Ta2O4S (space group C2/m) (P = 1.5 GPa) was studied in optB86b-vdW, where its computed band gap equals 0.00 eV.
Within WC+SOC, SrAl2TiO6 (space group R32) is found to have a computed band gap of 1.88 eV.